Computed values

- free-standing (010) slab of polar orthorhombic (Pca21) HfO2 with 6 cation layers, polar axis c, with 1 H2O taken up on each face per 26 Å² cell: r²SCAN+rVV10 (remark: not checked against measurements) bond length averaged over cation layer 1 as counted from each of the two surfaces 2.097 Å, bond length averaged over cation layer 2 as counted from each of the two surfaces 2.131 Å, bond length averaged over cation layer 3 as counted from each of the two surfaces 2.134 Å
- free-standing (011) slab of polar orthorhombic (Pca21) ZrO2 with 8 cation layers, polar axis c, at -3% biaxial strain, bare, faces named by its polarization as cut: r²SCAN+rVV10 (remark: not checked against measurements; the film left that phase as it relaxed, and what it became depends on the search) average nearest-neighbour bond length in cation plane 1 starting from the polarisation's positive face 2.105 Å, average nearest-neighbour bond length in cation plane 2 starting from the polarisation's positive face 2.135 Å, average nearest-neighbour bond length in cation plane 3 starting from the polarisation's positive face 2.121 Å, average nearest-neighbour bond length in cation plane 4 starting from the polarisation's positive face 2.129 Å, average nearest-neighbour bond length in cation plane 5 starting from the polarisation's positive face 2.129 Å, average nearest-neighbour bond length in cation plane 6 starting from the polarisation's positive face 2.121 Å
- free-standing Hf0.5Zr0.5O2 slab (parent phase: monoclinic P21/c, orientation: (111), cation layers: 5), Hf and Zr in alternate planes, with 1 HF taken up on each face per 49 Å² cell: r²SCAN+rVV10 (remark: not checked against measurements) bond length averaged over cation layer 1 as counted from each of the two surfaces 2.112 Å, bond length averaged over cation layer 2 as counted from each of the two surfaces 2.128 Å, bond length averaged over cation layer 3 as counted from each of the two surfaces 2.132 Å